First-principles data

InS (Pnma)
functional: DD-RSH-CAM with spin-orbit coupling
calculated DD-RSH-CAM minimum direct gap minus fundamental gap: 0.06 eV

WSc2N4 (Fd-3m, cubic)
functional: an optimally tuned hybrid (PBE-based)
tuned short-range exact-exchange mixing parameter: 15.7 %
quadratic spread of the Wannier function used to tune the functional: 1.79 Å²

HgSi2O5 (Pbcn, orthorhombic)
functional: r2SCAN0, of the electrons alone, at long wavelengths
linear birefringence: 0.074
refractive index: 1.602

V2P2O7 (C2/c, monoclinic)
functional: r²SCAN
bulk modulus K: 124 GPa

IrRu7O16 (Immm, orthorhombic)
functional: r²SCAN
ΔH_f: -1.2 eV per atom

Ga2Si2O7 (P21/c), (100) surface
functional: r²SCAN
ionisation energy: 8.4 eV

BaMgHgSb2 (Pnma)
functional: HSE06+D3
calculated VBM–CBM gap: 0.6 eV

CdMgBaAs2 (P4/nmm, tetragonal), carriers: both
functional: HSE06 with spin-orbit coupling where it matters, averaged at 300 K, over all directions
HSE06 mean hole effective mass m_h*: 0.51 m_e

NbTiGdCaO7 (Imma, orthorhombic)
functional: HSE06
calculated direct band gap: 4.31 eV

Ga3Zr3Hf2 (P63/mcm, hexagonal)
functional: linear response in r2SCAN
r2SCAN electron-phonon coupling strength: 0.77

LuErH2O2 (P-4m2, tetragonal), (112) surface plane
functional: r²SCAN
specific surface energy: 1.2 J/m2

double perovskite WMgBa2O6 (Fm-3m, cubic), temperature: 300
functional: r²SCAN
lattice thermal conductivity κ_L in the c direction at room temperature from the phonon BTE with the r2SCAN functional: 7.36 W/m·K